Relaxed structures from a DFT study of randomly placed Ir atoms on Ti sites in TiSi2 (Fddd); 11.9 per 100 lattice sites, or 36% of the Ti sites

They can include metastable forms, forms that only their symmetry keeps from distorting, and reference structures, such as a clean host or a free molecule. Many lattices were held, and may come from another functional. Learned potentials proposed many of the starting structures, and made any amorphous part.

A periodic cell (25 Ir, 140 Si and 45 Ti atoms), relaxed in PBEsol with the lattice free:
210
Lattice="-4.5275 -12.0578 4.2797 4.6205 4.1232 13.2431 -11.4358 8.1287 4.411" pbc="T T T"
Si -1.042 -0.695 2.165
Si -3.392 0.704 2.215
Si -1.137 -3.221 2.285
Ti -3.404 -1.988 2.285
Ir -4.658 -7.968 4.081
Si -4.451 -10.833 4.196
Si -4.481 -5.36 4.252
Ir -6.8 -4.168 4.263
Ir -0.069 0.174 4.283
Si -2.301 1.433 4.316
Ti -6.843 3.983 4.282
Si -2.272 -6.62 4.383
Ti -2.322 -3.956 4.421
Si -2.302 -1.262 4.426
Si -6.822 -1.116 4.437
Si -4.665 2.689 4.428
Si -9.117 5.228 4.395
Si -4.636 -2.694 4.466
Ti -4.571 0.103 4.459
Si -6.86 1.394 4.488
Si -8.957 2.614 4.49
Si -8.007 -8.763 6.222
Si -3.181 4.712 6.228
Ti -5.62 -10.01 6.313
Si -5.641 -7.29 6.283
Ti -7.922 -6.025 6.298
Si -10.185 -4.747 6.439
Si -3.493 -8.582 6.541
Si -5.662 -4.795 6.497
Si -7.909 -3.291 6.48
Ti -10.241 -1.939 6.529
Si -7.86 4.912 6.544
Si -1.094 -4.586 6.565
Si -3.409 -3.17 6.607
Ti -1.086 -1.894 6.559
Si -12.548 -0.649 6.562
Si -7.966 -0.59 6.628
Si -3.338 -0.54 6.605
Si -10.269 0.859 6.592
Si -1.027 0.856 6.553
Ti -12.538 2.131 6.553
Ti -3.25 2.199 6.643
Si -10.252 3.462 6.633
Ti -10.109 6.227 6.615
Ir -3.361 -6.041 6.74
Ir -5.668 -1.775 6.684
Si -5.616 0.981 6.697
Ir 1.287 2.093 6.74
Si -5.398 3.591 6.752
Ir -7.802 2.296 6.919
Si -1.068 3.487 6.928
Ir -6.868 -8.096 8.262
Si -9.055 -6.849 8.353
Ir -13.621 -4.214 8.38
Si -11.368 -5.31 8.471
Si -6.826 -5.232 8.592
Si -13.775 -0.993 8.629
Si -4.534 -9.287 8.659
Ti -4.587 -3.999 8.719
Ti 0.045 -3.957 8.73
Ti -9.13 -3.941 8.662
Si -11.495 -2.666 8.712
Si -2.26 -2.632 8.732
Si -9.145 -1.163 8.723
Si 0.07 -1.16 8.725
Ti -11.461 0.205 8.727
Si -6.753 5.591 8.702
Si -2.286 -5.246 8.814
Si -6.829 -2.689 8.772
Si -4.548 -1.158 8.82
Ti -2.203 0.131 8.764
Ti -6.84 0.171 8.838
Si -9.141 1.42 8.829
Si -11.402 2.892 8.791
Ti -9.034 4.285 8.788
Si -11.382 5.421 8.795
Si -4.615 6.703 8.783
Si -9.026 7.033 8.786
Ti -2.324 -8.01 8.861
Si -4.686 -6.709 8.883
Si 0.079 1.33 8.904
Si -4.52 1.354 8.861
Si 2.346 2.728 8.946
Si -2.279 5.404 8.933
Si -2.241 2.762 8.981
Si -6.779 2.966 8.979
Ir 0.061 4.048 9.174
Ir -4.526 4.123 9.161
Ir -10.112 -6.15 10.347
Si -12.468 -4.548 10.736
Si -14.677 -3.184 10.733
Ir -12.706 -1.507 10.763
Si -10.317 -0.651 10.842
Si -8.087 -4.733 10.872
Si -3.403 -4.634 10.932
Si -5.718 -3.204 10.923
Si -1.098 -3.233 10.886
Ti -8.1 -2.041 10.896
Ti -3.363 -1.92 10.932
Ir 1.214 -1.913 10.852
Ti -1.095 -5.988 10.961
Si -10.534 -3.216 10.984
Si -5.714 -0.636 10.971
Si -1.09 -0.586 10.962
Si -3.373 0.8 11.028
Si -12.561 0.927 10.993
Si -8.013 0.862 11.005
Ti -10.285 2.164 11
Si -7.994 3.396 11.038
Si -10.265 4.908 10.963
Ir -8.006 6.146 10.981
Si -10.288 7.547 10.996
Si -3.427 -7.283 11.074
Ir -5.751 -5.917 11.113
Si 1.161 0.779 11.07
Ti -5.703 2.078 11.083
Ti -1.096 2.088 11.12
Si -1.131 4.884 11.139
Ti -3.409 6.151 11.072
Si -5.635 7.413 11.088
Si -3.368 3.332 11.171
Si 1.205 3.285 11.183
Si -5.698 4.88 11.151
Si -7.933 8.974 11.202
Ir -9.296 -0.057 12.974
Si 0.095 -5.284 13.103
Ti -6.9 -3.969 13.092
Ti -2.201 -3.945 13.066
Si -4.562 -2.666 13.065
Si 0.057 -2.661 13.056
Si -13.685 -2.462 13.062
Si -6.866 -1.261 13.057
Si -2.278 -1.219 13.099
Si -2.194 -6.686 13.185
Si -4.51 -5.16 13.161
Si -9.156 -2.653 13.161
Si -11.527 -1.23 13.176
Ti -4.582 0.077 13.165
Si -11.433 1.429 13.172
Si -6.858 1.429 13.219
Si -9.125 2.989 13.165
Si 0.049 5.34 13.245
Si -4.521 5.352 13.243
Si -9.082 5.484 13.168
Si -6.851 6.834 13.221
Si -2.235 6.796 13.221
Ti -4.522 8.121 13.217
Ir 0.033 0.118 13.31
Si -2.325 1.411 13.258
Si 2.27 1.466 13.298
Si -4.558 2.815 13.278
Si 0.028 2.881 13.326
Ti -6.848 4.118 13.27
Ti -2.238 4.107 13.305
Ti 2.356 4.121 13.279
Ti -9.095 8.154 13.272
Si -6.799 9.405 13.298
Ir -11.376 -3.782 13.445
Si -5.662 -4.682 15.246
Si -1.05 -4.672 15.208
Si -3.345 -3.155 15.177
Ti -1.046 -1.935 15.224
Ti -5.677 -1.832 15.236
Si -7.979 -0.496 15.249
Si -1.037 -7.282 15.336
Ti -3.349 -5.943 15.322
Si -7.949 -3.162 15.285
Si 1.241 -3.147 15.29
Si -3.339 -0.62 15.267
Si -10.228 3.391 15.316
Ir -5.669 6.125 15.309
Ti -10.205 -1.841 15.395
Si 1.218 -0.61 15.41
Si -12.455 -0.534 15.38
Si -10.155 0.849 15.35
Si -5.707 0.819 15.354
Si -1.087 0.829 15.428
Ti -7.936 2.176 15.437
Si -5.663 3.353 15.436
Si -3.343 4.731 15.449
Si -8.004 4.84 15.418
Ir -1.105 6.125 15.406
Si -3.411 7.395 15.397
Ti -3.356 2.092 15.479
Si -1.066 3.305 15.503
Si -7.883 7.521 15.455
Si -5.682 8.797 15.473
Ti -7.963 10.135 15.515
Ir -4.425 -3.848 17.265
Si -2.17 -5.317 17.408
Si -6.809 -2.645 17.405
Si -2.198 -2.599 17.374
Si -4.527 -1.221 17.432
Si -9.065 -1.213 17.532
Ti -11.356 0.112 17.552
Si -9.104 1.35 17.561
Si -4.481 1.493 17.609
Si -6.763 2.965 17.604
Ti -4.496 4.176 17.614
Si -6.629 5.599 17.637
Si -9.16 6.845 17.592
Ir -6.734 0.087 17.653
Ir -8.957 4.223 17.653
Si -6.819 10.907 17.654
Ir -7.046 8.275 17.788
Si -5.607 -3.248 19.564
Ti -7.89 -2.066 19.642
Si -10.219 -0.727 19.642
Si -7.893 0.963 19.695
Ti -10.173 2.149 19.712

A periodic cell (25 Ir, 140 Si and 45 Ti atoms), relaxed in PBEsol with the lattice free:
210
Lattice="-11.5228 -4.1656 0.08 2.169 -12.273 8.6967 -2.3237 8.1382 13.0243" pbc="T T T"
Ti -10.301 -6.277 2.21
Si -1.155 -3.34 2.168
Ti -3.416 -2.031 2.239
Si -1.097 -0.765 2.202
Si -7.941 -4.894 2.338
Si -10.313 -3.431 2.257
Si -5.658 -3.381 2.306
Ti -7.994 -2.173 2.298
Si -5.726 -0.832 2.3
Si -6.853 -7.111 4.233
Si -0.21 -5.411 4.217
Ti -9.268 -8.385 4.269
Si 0.057 -2.69 4.308
Si -2.255 1.37 4.324
Si -2.393 -6.733 4.449
Si -9.164 -5.443 4.358
Ti -11.445 -4.162 4.448
Si -4.62 -2.679 4.442
Si -11.494 -1.372 4.396
Si -2.264 -1.172 4.367
Ti -4.61 0.057 4.386
Ir -2.258 -3.774 4.519
Si -9.161 -2.876 4.46
Si -6.914 -1.304 4.453
Ti -6.78 -4.145 4.576
Si -4.38 -5.233 4.691
Ir -8.121 -6.592 6.212
Si -8.257 -9.081 6.515
Si -3.629 -9.072 6.51
Si -10.46 -7.606 6.458
Si -5.836 -7.646 6.452
Ti 0.957 -6.136 6.46
Si -10.22 -4.927 6.548
Si -1.271 -4.803 6.516
Ti -1.048 -1.925 6.528
Si -3.392 -0.633 6.51
Si -5.709 0.667 6.543
Si -1.071 0.825 6.451
Ti -3.392 2.119 6.502
Si -1.114 3.324 6.47
Si -8.268 -11.68 6.598
Ti -1.359 -10.275 6.564
Si 0.964 -8.901 6.558
Si -1.314 -7.504 6.599
Si -8.001 -3.297 6.597
Si -3.366 -3.023 6.579
Ti -10.336 -2.045 6.625
Ti -5.704 -1.985 6.629
Si -8.051 -0.806 6.606
Si -10.479 0.683 6.613
Ir -6 -10.373 6.695
Ir -3.68 -6.481 6.731
Si -5.548 -4.757 6.904
Si -7.106 -5.676 8.429
Si -4.551 1.311 8.544
Si -9.244 -6.93 8.594
Si -2.53 -5.314 8.584
Ir -2.083 -0.008 8.589
Si -6.92 2.722 8.626
Ti -4.577 4.111 8.594
Ti -0.104 -12.273 8.705
Si -9.364 -9.541 8.719
Si -4.776 -9.541 8.739
Si -0.123 -9.525 8.708
Ti -7.085 -8.254 8.689
Ti -2.514 -8.277 8.718
Si -4.842 -7.118 8.741
Si -0.144 -6.841 8.685
Ir -9.135 -4.148 8.661
Ti -0.085 -4.004 8.665
Si -11.446 -2.868 8.727
Si -6.85 -2.704 8.745
Si -2.2 -2.547 8.699
Si -2.263 2.935 8.651
Si -9.325 -15.218 8.799
Si -2.372 -13.563 8.784
Ti -9.326 -12.352 8.772
Si -7.072 -11.103 8.778
Si -2.417 -10.954 8.786
Si -11.306 -5.537 8.75
Ir -4.39 -3.559 8.759
Si -9.119 -1.25 8.764
Si -4.528 -1.163 8.816
Ti -6.855 -0.029 8.765
Si -7.049 -13.691 8.862
Ir -4.756 -12.479 8.947
Ir -11.431 -0.018 8.881
Si -9.057 1.302 8.873
Ir -5.566 1.957 10.566
Si -3.712 -4.963 10.749
Si -3.436 3.287 10.749
Ti 1.058 -10.235 10.836
Si 1.002 -7.419 10.824
Ir -5.931 -6.291 10.791
Ti -1.357 -6.104 10.784
Si -5.93 -3.655 10.801
Si -1.37 -3.439 10.848
Ti -1.2 1.929 10.776
Si -5.769 4.856 10.762
Si -1.26 -11.584 10.904
Ti -8.204 -10.295 10.897
Ti -3.629 -10.295 10.916
Si -5.913 -9.103 10.868
Si -10.509 -9.022 10.93
Si -1.284 -8.91 10.857
Si -3.591 -7.573 10.881
Si -8.268 -7.507 10.85
Si -8.115 -4.924 10.899
Si -10.418 -3.571 10.899
Ti -8.105 -2.249 10.928
Si -10.427 -1.054 10.867
Si -1.357 -0.77 10.856
Si -3.485 0.623 10.854
Si -7.939 3.23 10.948
Ir -3.516 6.079 10.855
Si -8.169 -13.089 10.966
Si -5.904 -11.594 10.979
Ir -10.735 -6.302 11.047
Si -5.867 -0.818 10.965
Si -12.593 0.589 10.983
Ti -10.289 1.97 11.017
Si -8.03 0.696 11.136
Ir -3.665 -1.997 11.208
Si -0.258 -5.417 12.946
Si -4.773 2.793 12.858
Ti -2.393 4.027 12.92
Ir -6.842 4.346 12.904
Si -7.015 -9.534 13.024
Si -2.438 -9.524 13.026
Ti -0.124 -8.183 13.001
Si -2.475 -6.858 12.985
Si -4.823 -5.473 13.01
Ti -2.541 -4.16 12.976
Si -7.036 -1.164 13.044
Ir -9.484 -0.431 12.957
Si -2.431 1.208 12.959
Si -9.35 -11.123 13.054
Si -4.777 -10.996 13.119
Ir -9.131 -8.162 13.051
Ti -4.773 -8.207 13.056
Si -6.974 -6.908 13.102
Si -9.444 -5.601 13.139
Ti -11.688 -4.257 13.076
Si -9.387 -2.997 13.092
Si -4.897 -2.953 13.069
Si -0.297 -2.822 13.065
Si -11.698 -1.58 13.058
Si -11.521 1.156 13.085
Si -9.182 5.286 13.137
Si -4.553 5.404 13.067
Si -2.288 6.843 13.05
Ti -7.068 -12.295 13.167
Si -2.472 -1.269 13.155
Ti -4.812 0.111 13.158
Si -9.007 2.668 13.207
Ti -11.422 3.872 13.15
Ir -7.231 -4.333 13.265
Si -6.904 1.595 13.382
Ir -3.473 2.156 14.912
Ir -10.551 -10.155 15.029
Si -1.293 -7.454 15.11
Ir -6.166 -10.207 15.245
Si -3.557 -8.89 15.162
Ti -3.631 -6.186 15.191
Si -1.37 -4.775 15.162
Si -3.679 -3.398 15.184
Ti -5.963 -2.127 15.188
Ti -1.329 -2.132 15.245
Si -8.279 -1.038 15.151
Si -12.75 -0.851 15.165
Si -10.368 0.473 15.176
Si -1.32 0.589 15.2
Si -8.317 -8.905 15.326
Si -10.543 -7.532 15.267
Si -5.935 -7.458 15.268
Ti -8.222 -6.27 15.334
Si -10.538 -5 15.3
Si -5.906 -4.923 15.311
Si -8.247 -3.493 15.299
Ti -10.527 -2.284 15.251
Si -3.656 -0.889 15.255
Si -5.698 3.496 15.286
Si -5.908 0.712 15.504
Ir -7.88 2.261 15.638
Si -0.071 -6.759 17.23
Si -2.369 -5.488 17.306
Ir -7.171 -0.519 17.304
Si -4.768 -7.037 17.376
Ti -0.142 -4.188 17.418
Ir -4.668 -4.126 17.413
Si -11.703 -2.973 17.435
Si -7.111 -2.978 17.403
Si -2.427 -2.834 17.427
Si -9.393 -1.596 17.422
Si -4.772 -1.392 17.384
Ti -2.508 -0.065 17.429
Si -9.36 -9.617 17.541
Ti -7.068 -8.298 17.498
Si -9.423 -7.027 17.482
Si -11.641 -5.571 17.477
Si -7.121 -5.577 17.471
Ti -9.356 -4.247 17.488
Ti -5.885 -6.173 19.581
Si -8.094 -4.874 19.643
Si -3.687 -4.861 19.623
Si -1.334 -3.444 19.564
Si -10.44 -9.097 19.669
Si -8.139 -7.576 19.682
Si -5.906 -3.564 19.671
Ir -10.438 -6.265 19.756

A periodic cell (25 Ir, 140 Si and 45 Ti atoms), relaxed in PBEsol with the lattice free:
210
Lattice="-11.4449 0.0077 -4.3339 -2.3251 -12.1579 8.7893 -2.348 8.0868 13.1508" pbc="T T T"
Si -8.036 -0.895 -2.205
Si -10.252 0.757 -2.129
Ir -10.333 -2.132 -1.885
Si -11.483 -5.365 0.046
Si -4.563 -1.269 0.035
Ir -7.144 -0.182 -0.032
Si -9.213 1.263 -0.004
Ti -9.164 -4.126 0.099
Si -6.927 -2.793 0.059
Ti -11.459 0.015 0.095
Ti -2.235 -0.015 0.075
Si -11.499 -2.887 0.153
Si -9.275 -1.37 0.152
Ir -10.284 -6.283 2.057
Ir -10.232 2.04 2.142
Si -8.03 -4.819 2.236
Ti -8.046 -2.105 2.244
Si -5.753 -0.78 2.213
Si -7.978 0.569 2.234
Si -12.601 0.66 2.243
Si -3.441 0.718 2.238
Si -12.617 3.416 2.211
Si -12.61 -7.387 2.283
Si -12.595 -4.785 2.312
Si -1.195 -3.438 2.295
Si -10.35 -3.284 2.264
Si -5.723 -3.314 2.256
Ti -12.609 -2.026 2.278
Ti -3.471 -1.985 2.259
Si -10.341 -0.832 2.278
Si -1.137 -0.737 2.276
Ir -5.79 1.978 2.406
Si -9.314 -5.332 4.315
Ti -6.948 -4.061 4.361
Si -4.615 -2.775 4.419
Si -9.19 -2.708 4.415
Si -6.888 -1.293 4.397
Si -2.292 -1.334 4.437
Si -11.498 -1.142 4.425
Ti -4.587 -0.032 4.382
Ti -9.193 0.05 4.401
Si -6.919 1.259 4.43
Si -2.286 1.293 4.383
Si -11.467 1.386 4.432
Si -9.234 2.813 4.389
Si -4.591 2.8 4.414
Ti -6.897 4.018 4.382
Ti -11.528 4.152 4.378
Si -13.712 -10.93 4.502
Si -6.884 -6.901 4.475
Si -11.426 -6.767 4.499
Si -4.623 -5.408 4.467
Ti -2.303 -4.111 4.457
Ir -11.537 -4.049 4.496
Si -11.407 -9.281 4.551
Ti -9.121 -8.183 4.565
Ir -5.425 -10.496 6.356
Ir -8.092 -5.86 6.368
Si -8.109 -3.275 6.543
Si -5.722 0.785 6.462
Ti -8.051 2.111 6.544
Ir -3.446 2.063 6.51
Si -8.161 4.769 6.482
Si -8.005 -11.58 6.634
Si -5.794 -4.748 6.565
Si -3.472 -3.356 6.619
Si -12.602 -3.234 6.607
Ti -5.803 -2.03 6.593
Ti -10.326 -1.93 6.594
Si -3.476 -0.792 6.567
Si -12.626 -0.664 6.567
Si -8.061 -0.712 6.553
Si -10.34 0.822 6.616
Si -10.369 3.37 6.574
Si -5.826 3.362 6.575
Si -12.702 4.832 6.591
Ti -10.235 -10.16 6.694
Si -3.457 -8.889 6.657
Si -12.585 -8.835 6.657
Si -10.267 -7.293 6.652
Si -5.889 -7.346 6.709
Ti -3.491 -6.151 6.67
Ti -12.528 -5.999 6.711
Ti -12.642 2.116 6.673
Si -7.888 -9.091 6.761
Si -10.258 -4.564 6.82
Ir -6.808 0.191 8.507
Si -2.369 5.384 8.627
Si -8.993 -6.933 8.715
Si -7.165 -5.163 8.699
Si -13.783 -1.242 8.67
Si -4.625 -1.226 8.702
Ti -2.34 0.079 8.727
Si -9.201 1.388 8.73
Si -6.867 2.826 8.738
Ti -4.612 4.092 8.743
Ir -9.205 4.179 8.703
Si -11.569 5.404 8.74
Si -6.77 -10.812 8.763
Si -4.584 -9.521 8.766
Si -13.763 -9.371 8.814
Ti -11.363 -8.124 8.805
Ti -2.3 -8.089 8.818
Si -13.726 -6.782 8.788
Si -4.654 -6.818 8.827
Si -2.344 -5.38 8.825
Ti -4.726 -4.051 8.773
Ti -13.77 -4.019 8.771
Si -6.946 -2.67 8.791
Si -2.374 -2.684 8.753
Si -11.577 -2.616 8.772
Si -9.164 -1.179 8.781
Ti -11.439 0.035 8.825
Si -13.741 1.354 8.832
Si -4.537 1.419 8.772
Si -2.353 2.827 8.821
Si -6.782 5.409 8.826
Si -9.1 6.735 8.766
Si -9.143 -9.538 8.922
Ir -6.853 -8.326 8.933
Si -11.37 -5.245 8.938
Si -11.506 2.792 8.858
Ti -13.771 4.077 8.896
Si -13.691 6.759 9
Ir -9.322 -3.585 9.16
Ir -13.011 -1.989 10.841
Si -5.787 -0.622 10.831
Si -7.978 0.669 10.833
Si -12.664 -7.352 10.943
Ir -10.242 -6.39 10.904
Ti -5.865 -6.041 10.887
Si -8.193 -4.855 10.939
Si -3.475 -4.718 10.932
Si -5.779 -3.335 10.943
Ti -3.513 -1.984 10.868
Si -3.473 0.8 10.916
Ti -3.431 -10.165 10.974
Si -10.327 -8.88 11.019
Si -5.662 -8.875 11.03
Si -7.978 -7.447 11.02
Si -3.461 -7.371 10.98
Si -12.67 -4.618 10.993
Ir -7.86 -1.988 11.047
Si -12.679 0.65 10.966
Ti -10.284 1.99 11.02
Ti -5.844 2.008 11.006
Si -8.065 3.349 11.025
Si -5.851 4.647 11.011
Ti -8.066 6.011 11.033
Si -5.777 7.271 11.045
Si -10.574 -2.894 11.127
Si -10.07 -0.559 11.077
Si -12.649 3.224 11.05
Si -3.522 3.311 11.062
Si -10.286 4.66 11.069
Ir -3.569 6.062 11.333
Ir -4.543 -0.031 12.992
Si -11.51 -6.786 13.132
Si -6.938 -6.828 13.115
Si -9.297 -5.378 13.116
Si -13.794 -5.316 13.07
Si -4.663 -5.333 13.067
Ti -7.004 -4.03 13.104
Si -4.69 -2.684 13.054
Ti -13.858 -0.136 13.149
Si -11.585 1.197 13.102
Ti -4.624 -8.088 13.158
Ti -11.558 -3.961 13.217
Si -9.246 -2.788 13.219
Si -6.993 -1.269 13.17
Si -6.997 1.204 13.209
Si -4.614 2.741 13.195
Si -13.925 -2.677 13.271
Si -11.619 -1.348 13.313
Si -9.268 2.651 13.268
Ir -6.843 4.038 13.313
Si -4.615 5.325 13.356
Ir -9.397 0.052 13.469
Ti -3.508 -6.066 15.239
Si -5.869 -4.907 15.178
Si -14.927 -4.703 15.25
Si -3.597 -3.328 15.168
Si -5.789 -7.39 15.308
Ir -8.165 -6.153 15.271
Ti -12.737 -6.016 15.303
Si -8.138 -3.364 15.319
Ir -5.969 -1.908 15.306
Si -3.693 -0.655 15.297
Si -10.43 -4.792 15.384
Ti -10.404 -2.094 15.444
Si -5.852 0.708 15.442
Ti -8.093 1.946 15.444
Ti -3.544 1.946 15.358
Si -5.804 3.229 15.441
Si -12.717 -3.359 15.468
Si -12.633 -0.754 15.487
Si -8.185 -0.748 15.514
Si -10.398 0.675 15.541
Ir -14.937 -1.949 15.665
Ir -4.686 -4.128 17.185
Si -6.834 -2.941 17.386
Ti -9.129 -4.168 17.526
Si -11.441 -2.782 17.64
Si -4.647 -1.432 17.573
Si -4.667 1.203 17.618
Si -6.831 -5.53 17.74
Ir -13.695 -4.208 17.67
Si -9.191 -1.396 17.669
Ti -6.949 -0.08 17.681
Si -5.589 -3.56 19.698
